Simulation summary

crystal; system; theory; remark; log10 of the uptake rate on TiN(100) over that on Si3N4 (250 °C); log10 of the uptake rate on TiN(100) over that on Si3N4 (350 °C)
bare TiN(100) versus amorphous Si3N4 with 4.3 NH2 and 4.3 NH per nm²; initial uptake of (1-ethyl-1,4-cyclohexadiene)(ethylbenzene)ruthenium with no inhibitor, precursor at 10 Pa; transition-state theory on r²SCAN+rVV10 (no better than guessing on published processes); "this method missed its lab check on sticking probabilities; first steps on ideal surfaces, not a film's selectivity; one patch of a glass that a learned potential made; the slab has a lower form; this approach missed its lab check on selectivity; uptake on Si3N4 is rough; uptake on TiN(100) may be too low"; 7.9; 6.2